compound; case; theory; ¹³C Fermi contact term a [MHz]; b(¹³C) (where A∥ = a + 2b) [MHz]; spin density integrated over the atom's Voronoi cell [electrons]
4H-CSi; defect pair of a substitutional Al impurity at the Si site and a substitutional Al impurity at the Si site (AlSi–AlSi), 4H polytype, charge -1, spin 1/2, on the hexagonal site of Si and the hexagonal site of Si, about Cs symmetry, nucleus: C with 4 Si at 1.88 to 1.89 Å, 3.0 Å from the atom with the most spin, mean of 2 alike; DD-PBE0 on HSE06 geometries; 1.11; 2.45; 0.020
cubic diamond (C); defect pair of a substitutional Si impurity and a substitutional B impurity (SiC–BC), charge 0, spin 1/2, about C3v symmetry, nucleus: C with 4 C at 1.53 to 1.54 Å, 3.71 Å from the atom with the most spin, mean of 3 alike; PBEsol on HSE06 geometries; 6.93; 1.84; 0.013